- NaLiCrAs (P4/nmm): r²SCAN maximum magnetic moment on an individual atom 3.93 μ_B, μ_0M 0.00 T, lowest energy among non-FM spin configurations, referenced to FM -368 meV per magnetic atom
- NbSn2 (Fddd): r²SCAN formation enthalpy -0.1 eV/atom
- GdMg3Hg4 intermetallic (Im-3m, No. 229): r²SCAN volume per atom 22 A^3/atom
- CuF3 (copper(III) fluoride) (P6322, No. 182): GGA-PBE formation enthalpy -1.3 eV/atom
- lithium rhenium oxide LiReO3 (Pnma, No. 62): r²SCAN magnetic moment per atom 0.0 μB per atom
- hexagonal cadmium hydroxide: r²SCAN theoretical density 4.87 g/cc, E_hull (compound itself excluded from the hull) -23 meV atom⁻¹, crystal binding energy relative to isolated atoms 3.44 eV/atom [measured: density = 4.79 g/cm³ (given as specific gravity)]
- rubidium zinc cobalt selenide Rb2ZnCo2Se4 (P42/nnm, No. 134): r²SCAN maximum magnetic moment on an individual atom 2.30 μ_B, μ_0M 0.00 T, lowest energy among non-FM spin configurations, referenced to FM -101 meV per magnetic atom
- δ-Ga3Ni5: GGA-PBE magnetic moment per atom 0.0 μB per atom
- Dy2CO (R-3m, No. 166): r²SCAN (remark: 4f moments left out) magnetic moment per atom 0.0 μB per atom
- NbCo3Pt4 (P4/mmm): r²SCAN theoretical density 15.52 g/cc, E_hull (compound itself excluded from the hull) 72 meV atom⁻¹, crystal binding energy relative to isolated atoms 5.77 eV/atom, density of states at the Fermi level 0.43 per eV per atom
- Li4Mn2P3 (C2): r²SCAN theoretical density 2.63 g/cc, E_hull (compound itself excluded from the hull) 39 meV atom⁻¹, crystal binding energy relative to isolated atoms 3.27 eV/atom, density of states at the Fermi level 0.21 per eV per atom
- FeLaTeO6 (P312, No. 149): r2SCAN+U volume per atom 14 A^3/atom
- MnHf(BO3)2 (R-3): r2SCAN+U theoretical density 5.65 g/cc, E_hull (compound itself excluded from the hull) -5 meV atom⁻¹
- scandium nickel silicide ScNi2Si2 (I4/mmm, No. 139): GGA-PBE formation enthalpy -0.8 eV/atom
- Lu(OH)Cl2 (C2/m): HSE calculated E_gap 6.7 eV
- lead chromium sulfide PbCr2S4 (Fd-3m, No. 227): r²SCAN volume per atom 22 A^3/atom
- orthorhombic dicalcium silicide (Pnma, No. 62): r²SCAN calculated minimum vertical gap between the valence and conduction bands 0.54 eV [measured: band gap = 0.9 eV (298 K)]
- WSe3Br6 (P-1, No. 2): r2SCAN+rVV10 volume per atom 30 A^3/atom
- Cs2PtAu2 intermetallic (I4/mmm, No. 139): r²SCAN theoretical density 7.59 g/cc, E_hull (compound itself excluded from the hull) 409 meV atom⁻¹, crystal binding energy relative to isolated atoms 2.69 eV/atom
- Th2Ru3Os3B2 (R-3m): r²SCAN magnetic moment per atom 0.0 μB per atom
- TaK2O3F (I4mm, No. 107): HSE calculated minimum vertical gap between the valence and conduction bands 4.72 eV
- ScMgPt2 intermetallic (P4/mmm, No. 123): r²SCAN volume per atom 17 A^3/atom
- rubidium magnesium chromium chloride Rb2MgCrCl6 (Cmmm, No. 65): r2SCAN+rVV10 (remark: the magnetic order is undecided) magnetic moment per atom 0.4 μB per atom
- cobalt manganese iron oxide CoMnFe2O6 (R3, No. 146): HSE calculated minimum vertical gap between the valence and conduction bands 2.25 eV, theoretical density 5.46 g/cc